Calculated properties

Crystal & Symmetry & Case & Theory & Remark & Result & lab value \\
\hline
CaAlGa3 & I-4m2 & - & r²SCAN & - & formation enthalpy -0.41 eV atom⁻¹ & - \\
Ga4PAs3 & Pm & - & r²SCAN & - & S-wave velocity of the polycrystalline material 3.140 km/s; elastic-constant Debye temperature T$_D$ 369.2 K & - \\
TaB$_2$ & R$\bar{3}$m, #166 & - & HSE06 & - & calculated energy band gap 0.00 eV & TaB2 (P6/mmm): band gap = 0 eV (metallic, no gap) \\
ordered Ga$_{0.5}$Al$_{0.5}$N & R$\bar{3}$m, #166 & pressure: 6 GPa & GGA-PBEsol & without LO-TO splitting & maximum zone-center phonon frequency (no LO-TO splitting) 776 1/cm & - \\
RbKNa2SeS & Imm2 & - & rev-vdW-DF2 & - & calculated lowest direct band-gap energy E$_{dir}$ 2.166 eV & - \\
Cs$_2$CaCl$_4$ & I4/mmm, #139 & - & r²SCAN+D3(BJ) & - & low-frequency dielectric constant 7.2 & - \\
PbFeO$_3$ & Pm$\bar{3}$m, #221 & - & r²SCAN & - & calculated energy band gap 0.00 eV & - \\
KBiTi$_2$O$_6$ & P4mm, #99 & - & HSE06 & - & calculated energy band gap 3.75 eV & K0.5Bi0.5TiO3 (alloy, P4mm): optical gap = 3.01 eV (ceramic, direct, (αhν)^2 plot, UV-visible Tauc plot) \\